Computed values

Within r²SCAN+rVV10//rev-vdW-DF2, the surface reaction cyclo[CCCHCHCH](a) → CCHCHCHC(a) on the Rh(100) facet (remark: the same calculation in rev-vdW-DF2 missed its lab check) is found to have an activation barrier relative to the adsorbed reactant of 0.99 eV. the reaction Zn(C2H5)2* → Zn(C2H5)* + C2H5* on Pt(111) was studied in RPBE//rev-vdW-DF2 (remark: it probably has a faster way to split; the saddle is mainly another motion than the bond's breaking), where its activation barrier relative to the adsorbed reactant equals 0.04 eV and its transition-state energy relative to the gas-phase reactant equals -0.29 eV. Within rev-vdW-DF2, the reaction CHCHNH* → CHCHN* + H* on Al-terminated Ni2Al3(10-11) (remark: this method missed its lab check) is found to have an activation barrier relative to the adsorbed reactant of 1.70 eV. AlH(CH3)2* → Al(CH3)2* + H* on Al/Ni-terminated NiAl(110) with 7.5 preadsorbed CH3 per nm² (0.94 nm² surface supercell) was studied in rev-vdW-DF2 (remark: this method missed its lab check on clean surfaces' barriers; the layer rearranges into a lower form than its reference; an adsorbed state may be short-lived; the layer has a lower arrangement that the search missed; counts from the reactant's rearranged layer; the top may be too high, as its layer is in a higher form than the reactant's), where its activation barrier relative to the adsorbed reactant equals 0.25 eV. the reaction Hf(HCl)(NH2)Cp2Cl* → Hf(NH2)Cp2Cl* + HCl* on Hf/N-terminated HfN(100) was studied in rev-vdW-DF2 (remark: this method missed its lab check; an adsorbate's ring lies on the surface, and has nearly left its metal; only an estimate, as no saddle converged; a reactant or product has no intact minimum; further bonds break past the saddle), where its activation barrier relative to the adsorbed reactant equals 0.03 eV. the reaction Ir(acac)(CO)2* → Ir(acac)(CO)* + CO* on Ir(111) precovered with 5.0 C2H5 per nm² (1.61 nm² cell, acac: acetylacetonate) was studied in optB88-vdW//rev-vdW-DF2 (remark: the same calculation in rev-vdW-DF2 missed its lab check on clean surfaces' barriers), where its activation barrier relative to the adsorbed reactant equals 0.20 eV, its transition-state energy relative to the gas-phase reactant equals -1.21 eV and its ΔEa,app (covered − clean), with gas-phase reference states equals 1.34 eV. Within optB88-vdW//rev-vdW-DF2, the reaction MoCp(NO)* → Mo(Cp)* + NO* on Mo(111) (remark: the same calculation in rev-vdW-DF2 missed its lab check; only an estimate, as no saddle converged) is found to have an activation barrier relative to the adsorbed reactant of 0.33 eV. the reaction SiHOCH(CH3)2* → CH3CH(CH3)O* + SiH* on Si/Ti-terminated Ti5Si3(0001) was studied in RPBE//rev-vdW-DF2 (remark: the program warned about an electronic state; the barrier may be too low, as DFT didn't follow the whole path), where its activation barrier relative to the adsorbed reactant equals 0.28 eV. the reaction Ru(acac)2(CO)2* → Ru(acac)2(CO)* + CO* on Ru(0001) precovered with 5.7 CO per nm² (1.59 nm² cell, acac: acetylacetonate) was studied in optB88-vdW//rev-vdW-DF2 (remark: the same calculation in rev-vdW-DF2 missed its lab check on clean surfaces' barriers), where its activation barrier relative to the adsorbed reactant equals 0.29 eV. Within RPBE//rev-vdW-DF2, CHC(CH)O* → CHCO* + CH* on Al/Ru-terminated RuAl(110) is found to have an activation barrier relative to the adsorbed reactant of 0.43 eV. Within rev-vdW-DF2, the dissociation of adsorbed CH2CHCH into adsorbed CHCHCH and H on Si/Ti-terminated C54 TiSi2(131) (a < b < c setting) (remark: this method missed its lab check) is found to have an activation barrier relative to the adsorbed reactant of 0.68 eV. the reaction Mo((CH3)3CN)(N(CH3)2)* → Mo((CH3)3CN)* + N(CH3)2* on Mo/Si-terminated tetragonal MoSi2(110) was studied in RPBE//rev-vdW-DF2, where its activation barrier relative to the adsorbed reactant equals 1.55 eV. Within r²SCAN+rVV10//rev-vdW-DF2, the reaction Al(hfac)Cl* → AlCl* + hfac* on Al/Cu-terminated θ-CuAl2(101) (hfac: hexafluoroacetylacetonate) (remark: the same calculation in rev-vdW-DF2 missed its lab check; the saddle has no imaginary mode on a rigid slab) is found to have an activation barrier relative to the adsorbed reactant of 1.55 eV. the reaction CH2C(C)CH2* → CH2C(C)CH* + H* on Al-terminated D023-ZrAl3(110) was studied in rev-vdW-DF2 (remark: this method missed its lab check), where its activation barrier relative to the adsorbed reactant equals 1.31 eV. the reaction Ni(iPr-amd)2* → Ni(CH3CH(CH3)NC(CH2)NCH(CH3)CH3)(iPr-amd)* + H* on Ni/Si-terminated NiSi(111) precovered with 3.9 CH3 per nm² (1.54 nm² cell, iPr-amd: N,N'-diisopropylacetamidinate) was studied in rev-vdW-DF2 (remark: this method missed its lab check on clean surfaces' barriers; an adsorbed state may be short-lived; the surface itself rearranges; the layer rearranges into a higher form than its reference, and a lower one may exist), where its activation barrier relative to the adsorbed reactant equals 1.48 eV. Within RPBE//rev-vdW-DF2, adsorbed cyclo[C(CH3)(SiH)CHCHCHCH] → adsorbed methylcyclopentadienyl + adsorbed SiH on HfSi(210), Si-terminated, axes b < c < a is found to have an activation barrier relative to the adsorbed reactant of 0.58 eV. Within rev-vdW-DF2, O loss from MoOCl4* to give MoCl4* and O* on the Si-terminated (110) facet of Mo3Si already carrying 5.2 I adatoms per nm² (1.35 nm² surface supercell) (remark: this method missed its lab check on clean surfaces' barriers; the layer rearranges into a higher form than its reference, and a lower one may exist) is found to have an activation barrier relative to the adsorbed reactant of 1.26 eV and a transition-state energy relative to the gas-phase reactant of -1.01 eV. the surface reaction Ni(CH2CHCH2)2* → Ni(CH2CHCH2)(CH2CHCH)* + H* on the Ni-terminated δ-Ni2Si(100) surface (axes b < a < c) was studied in r²SCAN+rVV10//rev-vdW-DF2 (remark: the same calculation in rev-vdW-DF2 missed its lab check), where its activation barrier relative to the adsorbed reactant equals 0.75 eV. Within r²SCAN+rVV10//rev-vdW-DF2, the reaction SiH2Cl2* → SiHCl2* + H* on Co/Si-terminated CoSi(100) precovered with 1.9 (EtCp) per nm² (1.56 nm² cell) (remark: the same calculation in rev-vdW-DF2 missed its lab check on clean surfaces' barriers; it may split as it lands; the slab's lower magnetic state isn't used) is found to have an activation barrier relative to the adsorbed reactant of 0.27 eV. Within rev-vdW-DF2, the reaction Al(CH3CH(CH2)CH3)2(hfac)* → Al(CH3CH(CH2)CH3)(hfac)* + CH3CH(CH2)CH3* on Al/Cu-terminated η2-CuAl(001) (axes b < c < a) (hfac: hexafluoroacetylacetonate) (remark: this method missed its lab check; an earlier saddle may be higher) is found to have an activation barrier relative to the adsorbed reactant of 0.13 eV and a transition-state energy relative to the gas-phase reactant of -2.89 eV. the reaction N2* → 2 N* on Si-terminated NbSi2(10-12) precovered with 5.9 N per nm² (1.53 nm² surface supercell) was studied in r²SCAN+rVV10//rev-vdW-DF2 (remark: the same calculation in rev-vdW-DF2 missed its lab check on clean surfaces' barriers; the surface itself rearranges; the layer rearranges into a lower form than its reference; counts from the reactant's rearranged layer), where its activation barrier relative to the adsorbed reactant equals 0.88 eV and its reverse Ea relative to isolated adsorbed products equals 2.08 eV. Within r²SCAN+rVV10//rev-vdW-DF2, the surface reaction cyclo[C(CH2CH3)(SiI)CHCHCHCH](ads) → cyclo[C(CH2CH3)(Si)CHCHCHCH](ads) + I(ads) on CoSi2(110) with mixed Co/Si termination (remark: the same calculation in rev-vdW-DF2 missed its lab check) is found to have an activation barrier relative to the adsorbed reactant of 0.48 eV.